According to DFT-r2SCAN, RaRbF₆ (space group No. 200) (+2% uniaxial strain along [001], other dimensions held) has an average nearest-neighbor distance of 2.259 Å, a shortest Ra–neighbor distance in the first coordination shell of 2.794 Å and a largest Ra–ligand distance in the first coordination shell of 2.828 Å.
According to DFT-HSE06, Pb₂Cd₂SeS₃ (space group No. 5) (on the lattice of Cd2Hg2SeS3) has an average nearest-neighbor distance of 2.534 Å and a ⟨d⟩ from the Pb site to its 4 NNs of 2.803 Å.
At the DFT-r2SCAN level, Al₃ZnSc₂ (space group No. 166) (+1.5% biaxial strain in the (0001) plane, other dimensions held) shows an average nearest-neighbor distance of 2.796 Å, a shortest Sc–neighbor distance in the first coordination shell of 3.097 Å and a largest Sc–ligand distance in the first coordination shell of 3.309 Å.
According to DFT-r2SCAN, PtRb₂S₂ (space group No. 71) (on the lattice of K2PtS2) has an average nearest-neighbor distance of 2.720 Å and a ⟨d⟩ from the Rb site to its 17 NNs of 3.635 Å.
According to DFT-r2SCAN, Sn4Ge7Si (space group P3m1) (-3% biaxial strain in the (0001) plane, other dimensions held) has an average nearest-neighbor distance of 2.505 Å, a shortest Sn–neighbor distance in the first coordination shell of 2.549 Å and a largest Sn–ligand distance in the first coordination shell of 2.707 Å.
At the r2SCAN+D3(BJ) level, 3R-tantalum(IV) sulfide (+2% biaxial strain in the (0001) plane, other dimensions held) shows an average nearest-neighbor distance of 2.484 Å, a shortest S–neighbor distance in the first coordination shell of 2.483 Å and a largest S–ligand distance in the first coordination shell of 2.485 Å.
At the DFT-r2SCAN level, GaCuNiLa (space group No. 160) (+3% uniaxial strain along [1-100], other dimensions held) shows an average nearest-neighbor distance of 2.557 Å, a shortest Ga–neighbor distance in the first coordination shell of 2.463 Å and a largest Ga–ligand distance in the first coordination shell of 2.587 Å.
At the DFT-r2SCAN level, B₃P₂Sb (space group No. 156) (+1.5% biaxial strain in the (0001) plane, other dimensions held) shows an average nearest-neighbor distance of 2.006 Å, a shortest Sb–neighbor distance in the first coordination shell of 2.169 Å and a largest Sb–ligand distance in the first coordination shell of 2.302 Å.
According to DFT-r2SCAN, Ni₂LaZnAs₂ (space group No. 164) (on the lattice of MgLaNi2As2) has an average nearest-neighbor distance of 2.587 Å and a ⟨d⟩ from the Zn site to its 12 NNs of 2.703 Å.
At the DFT-r2SCAN level, Pd2Cl5F3 (space group Cm) (-3.6% biaxial strain in the (001) plane, other dimensions held) shows an average nearest-neighbor distance of 2.098 Å, a shortest Pd–neighbor distance in the first coordination shell of 1.869 Å and a largest Pd–ligand distance in the first coordination shell of 2.406 Å.
According to DFT-PBEsol, GdSiO (space group No. 12) (+2% uniaxial strain along [11-20], other dimensions held) has an average nearest-neighbor distance of 2.317 Å, a shortest Si–neighbor distance in the first coordination shell of 2.406 Å and a largest Si–ligand distance in the first coordination shell of 2.421 Å.
According to DFT-HSE06, GaNaAs (space group No. 12) (+2.25% shear strain between [001] and [010]) has an average nearest-neighbor distance of 2.660 Å, a shortest Ga–neighbor distance in the first coordination shell of 2.516 Å and a largest Ga–ligand distance in the first coordination shell of 2.612 Å.
According to DFT-r2SCAN, InPt₅ (space group No. 189) (+1.6% biaxial strain in the (0001) plane, other dimensions held) has an average nearest-neighbor distance of 2.822 Å, a shortest Pt–neighbor distance in the first coordination shell of 2.802 Å and a largest Pt–ligand distance in the first coordination shell of 2.983 Å.
At the DFT-PBEsol level, Ba3SrGa4Si4 (space group P-6m2) (-2.25% uniaxial strain along [0001], other dimensions held) shows an average nearest-neighbor distance of 2.754 Å.
At the r2SCAN+D3(BJ) level, PtSnHf₂Se₈ (space group No. 10) (+2.4% uniaxial strain along [100], other dimensions held) shows an average nearest-neighbor distance of 2.628 Å, a shortest Se–neighbor distance in the first coordination shell of 2.545 Å and a largest Se–ligand distance in the first coordination shell of 2.739 Å.
According to DFT-r2SCAN, RbMg₄SbBi₂ (space group No. 123) (on the lattice of CsMg4SbBi2) has an average nearest-neighbor distance of 3.064 Å and a ⟨d⟩ from the Rb site to its 20 NNs of 4.454 Å.